crystal & space group & case & theory & remark & result \\
\hline
Y$_2$ScAlO$_6$ & R3, rhombohedral & - & PBE & - & hole effective mass (harmonic mean over directions) 1.143 mₑ \\
ZnCdHfGeO$_6$ & R3, rhombohedral & - & LDA & - & hole effective mass (harmonic mean over directions) 2.240 mₑ \\
Janus SnSSe & - & sheet, number of layers: 4 & PBE+D3 & - & hole effective mass (harmonic mean over directions) 0.419 mₑ \\
K$_4$AgAuAs$_2$ & C2/m, monoclinic & - & mBJ & doubtful & hole effective mass (harmonic mean over directions) 2.694 mₑ \\
SnGeSeTe & R3m & - & r2SCAN & doubtful & hole effective mass (harmonic mean over directions) 0.186 mₑ \\
Sc$_3$AlN$_4$ & P$\bar{4}$3m, cubic & - & PBE & - & hole effective mass (harmonic mean over directions) 2.011 mₑ; maximum phonon frequency at Γ (simulation cell) 615.1 1/cm; excess enthalpy over a mechanical mixture of F$\bar{4}$3m AlN and F$\bar{4}$3m ScN 74.38 meV per atom \\
CsAu$_3$S$_2$ & P$\bar{3}$m1, trigonal & - & rev-vdW-DF2 & - & hole effective mass (harmonic mean over directions) 0.685 mₑ \\
SiGe5N8 & I-4 & - & r2SCAN+rVV10 & doubtful & hole effective mass (harmonic mean over directions) 1.429 mₑ \\